Calculated properties

We ran r2SCAN+rVV10 on a gain peak (mostly the Si-H stretch of SiH bonded to three Ru) in the infrared difference spectrum (after less before, reacting groups only, field normal to the surface, 20 cm-1 line width) of the step SiH3(NiPr2) → SiH3* + NiPr2* on pristine Ru(0001) slab (cell area 1.0 nm²) (remark: such values missed their lab check in r2SCAN+rVV10; the product may have lower forms) and found that its vibrational frequency in the harmonic approximation is 2178 cm^-1. We ran GGA-PBEsol on the band of the bend of SiH bonded to three Si (2 modes per cell) at the reacting site after the step AsH3(g) → AsH2* + H* (at an adatom and the nearest rest atom (bare Si and bare Si)) on adsorbate-free Si(111)-2×2 surface with adatoms (cell area 1.5 nm²) (remark: the product may have lower forms) and found that its intensity-weighted centroid of the harmonic frequencies is 592 cm^-1. When the band of the O-H stretch of hydrogen-bonded OH bonded to Si (one mode per cell) at the reacting site after the step O-MoOCl3* + NH3 → O-MoOCl2(NH2)* + HCl (earlier: MoOCl4 binds at O-H and loses Cl as HCl) on hydroxylated α-cristobalite SiO2(101) (single silanols, 4.9 OH/nm²) (cell area 1.6 nm²) is calculated with r2SCAN+rVV10 (remark: such values missed their lab check in r2SCAN+rVV10; the product may have lower forms), the vibrational frequency in the harmonic approximation is 3461 cm^-1 and the harmonic band position after H → D exchange is 2522 cm^-1. When the band of the antisymmetric deformation of CH3 bonded to C (mixed with the scissor of CH2 bonded to C and Ru; C-C stretch of C bonded to three C and Ru; 6 modes per cell) at the reacting site after the step Ru(dmbd)(CO)3 → Ru(dmbd)(CO)2* + CO (dmbd = 2,3-dimethylbutadiene) on (0001)-oriented α-Al2O3 with a hydroxylated surface (15.3 bridging OH sites/nm²) (cell area 1.4 nm²) is calculated with r2SCAN+rVV10 (remark: such values missed their lab check in r2SCAN+rVV10; the product may have lower forms), the intensity-weighted centroid of the harmonic frequencies is 1494 cm^-1 and the harmonic band position after H → D exchange is 1247 cm^-1. When the band of the in-plane vibration of H bonded to three Rh (one mode per cell) at the reacting site before the step C5H5* + H* → CpH (earlier: CpH dissociates at a bond to H) on bare Rh(111) (1.0 nm² cell) is calculated with rev-vdW-DF2 (remark: such values missed their lab check in r2SCAN+rVV10), the vibrational frequency in the harmonic approximation is 731 cm^-1. We ran RPBE at r2SCAN's lattice on N on O's site next to Sr on La's site in hexagonal La2O3 (P-3m1) (charge +3, at a 4-fold site of O, C1 but nearly Cs symmetry, local vibrational mode: the 3rd highest of 3, mostly of atoms other than the defect's N) (remark: its lab check passed, but had no case like this) and found that its vibrational frequency in the harmonic approximation is 630 cm^-1. We ran HSE06 at r2SCAN's lattice on carbon on the silicon site adjacent to a substitutional gallium impurity at the silicon site in 4H-SiC (P6_3mc) (4H polytype, charge -1, Cs symmetry, local vibrational mode: the 3rd highest of 4, in a phonon gap) (remark: its lab check passed, but had no case like this) and found that its vibrational frequency in the harmonic approximation is 711 cm^-1. We ran r²SCAN on a substitutional nitrogen impurity at the phosphorus site adjacent to a substitutional silicon impurity at the gallium site in zinc-blende GaP (F-43m) (charge -1, Cs symmetry, local vibrational mode: the 8th highest of 8, in a phonon gap) (remark: its lab check passed, but had no case like this) and found that its vibrational frequency in the harmonic approximation is 266 cm^-1 and its wavenumber ν̃ in the harmonic approximation (Si-30 replacing Si-28 on the defect's Si site) is 265 cm^-1. We ran rev-vdW-DF2 on the band of the symmetric N-H stretch of hydrogen-bonded NH2 bonded to Si (one mode per cell) at the reacting site after the step N-H* + HfCl4 → N-HfCl3* + HCl on amorphous Si3N4 slab bearing 4.3 NH2 and 4.3 NH per square nanometer of surface (cell area 1.2 nm²) (remark: such values missed their lab check in r2SCAN+rVV10; one small patch, and a learned potential made the glass; the product may have lower forms) and found that its vibrational frequency in the harmonic approximation is 3375 cm^-1. When a substitutional nitrogen impurity at the sulfur site adjacent to a substitutional selenium impurity at the sulfur site in 2H-MoS2 (P6_3/mmc) (2H polytype, at the measured lattice, charge 0, C1 symmetry, local vibrational mode: the 2nd highest of 4) is calculated with GGA-PBEsol, the vibrational frequency in the harmonic approximation is 562 cm^-1. When the band of the twist of CH2 bonded to C and three Mo (mixed with the twist of CH2 bonded to C and two Mo; one mode per cell) at the reacting site after the step Et* → CH2=CH2* + H* (earlier: Et is adsorbed alone) on pristine Mo(110) slab (cell area 1.1 nm²) is calculated with rev-vdW-DF2 (remark: such values missed their lab check in r2SCAN+rVV10; the product may have lower forms), the vibrational frequency in the harmonic approximation is 841 cm^-1. When the band of the antisymmetric N-H stretch of NH2 bonded to two Hf (one mode per cell) at the reacting site before the step N-H* + SiMe3(NMe2) → N-SiMe3* + HNMe2 on aminated monoclinic HfO2(001) with 3.8 bridging NH2 and 3.8 bridging OH per nm² (cell area 1.1 nm²) is calculated with GGA-PBEsol (remark: such values missed their lab check in r2SCAN+rVV10), the vibrational frequency in the harmonic approximation is 3483 cm^-1. We ran r2SCAN+rVV10 on the band of the symmetric C-H stretch of CH3 bonded to Pt (3 modes per cell) at the reacting site after the step Pt(MeCp)Me3 → C9H15Pt* + H* (Pt(MeCp)Me3 dissociates at a C-H bond of the ring's methyl) on pristine Ir(111) slab (cell area 1.0 nm²) (remark: such values missed their lab check in r2SCAN+rVV10; the product may have lower forms) and found that its intensity-weighted centroid of the harmonic frequencies is 3014 cm^-1, its anharmonic wavenumber ν̃_anh (Morse approximation) is 2884 cm^-1 and its harmonic band position after H → D exchange is 2154 cm^-1. We ran r2SCAN+rVV10 on the band of the torsion of OH bonded to Ga (one mode per cell) at the reacting site before the step O-ZrCl3* + H2O → O-ZrCl2(OH)* + HCl (earlier: ZrCl4 binds at O-H and loses Cl as HCl) on amorphous InGaZnO4 with 6.9 OH per nm² (1.2 nm² cell) (remark: such values missed their lab check in r2SCAN+rVV10; one small patch, and a learned potential made the glass; other bonds also changed, which the equation doesn't show) and found that its vibrational frequency in the harmonic approximation is 567 cm^-1 and its harmonic band position after H → D exchange is 417 cm^-1. We ran r²SCAN on a substitutional lanthanum impurity at the zirconium site adjacent to a substitutional silicon impurity at the zirconium site in monoclinic ZrO2 (charge -1, C1 symmetry, local vibrational mode: the highest of 3, mainly a stretch of O-Si) (remark: its lab check passed, but had no case like this) and found that its vibrational frequency in the harmonic approximation is 955 cm^-1, its wavenumber ν̃ in the harmonic approximation (Si-30 replacing Si-28 on the defect's Si site) is 950 cm^-1 and its ¹⁸O-labelled mode wavenumber in the harmonic approximation (label replacing one ¹⁶O at 1.62 Å from the Si of the defect) is 918 cm^-1. We ran PBEsol at r2SCAN's lattice on a substitutional magnesium atom adjacent to a carbon interstitial in cubic diamond (C) (charge -1, C1 but nearly Cs symmetry, local vibrational mode: the 2nd highest of 2 found about its light atoms, mostly of atoms other than the defect's C) and found that its vibrational frequency in the harmonic approximation is 1586 cm^-1. We ran r²SCAN on a substitutional aluminum impurity at the germanium site adjacent to a substitutional silicon impurity at the germanium site in alpha-quartz GeO2 (charge -1, C1 symmetry, local vibrational mode: the highest of 11, mainly a stretch of O-Si) (remark: its lab check passed, but had no case like this) and found that its vibrational frequency in the harmonic approximation is 1091 cm^-1, its wavenumber ν̃ in the harmonic approximation (Si-30 replacing Si-28 on the defect's Si site) is 1081 cm^-1 and its ¹⁸O-labelled mode wavenumber in the harmonic approximation (label replacing one ¹⁶O at 1.59 Å from the Si of the defect) is 1054 cm^-1. When P on In's site next to P on In's site in zinc-blende InP (F-43m) (charge 0, C1 symmetry, local vibrational mode: the highest of 15 found about its light atoms) is calculated with RPBE at r2SCAN's lattice (remark: further local modes may be missing), the harmonic vibrational frequency (64-site supercell, single k-point) is 426 cm^-1.